Computed values

TaVSe5 (Pm) by DFT-PBE => E_form -0.32 eV/atom
AuBiTe2 (P3m1) by PBE+D3(BJ) => E_form 0.09 eV/atom
MnFeCo6 (P4/mmm) by DFT (LDA) (remark: doubtful: it includes the strain energy of another functional's geometry) => E_form 0.03 eV/atom
HfFe6Si6 (P6/mmm) by DFT-PBEsol (remark: not the ground state; doubtful: it includes the strain energy of another functional's geometry) => E_form -0.58 eV/atom